PBEsol+DMFT gives NbIr4Al5 (P4/mmm, no. 123) a maximum long-time d-shell magnetic moment in the paramagnetic phase of 0.074 μB, a maximum instantaneous local moment of a d shell of 1.697 μB and a QP mass enhancement of 1.039.
PBEsol+DMFT predicts that the (010) surface of Ca2MnO4 (Pbam) (4.6 Å film) has a maximum long-time d-shell magnetic moment in the paramagnetic phase of 3.014 μB and a maximum instantaneous local moment of a d shell of 3.210 μB.
PBEsol+DMFT gives CdCoC2O6 (R-3, no. 148) a maximum long-time d-shell magnetic moment in the paramagnetic phase of 2.871 μB and a maximum instantaneous local moment of a d shell of 2.893 μB.
PBEsol+DMFT gives TaNbMnRu3 (I4/mmm) a maximum long-time d-shell magnetic moment in the paramagnetic phase of 3.774 μB and a maximum instantaneous local moment of a d shell of 3.901 μB.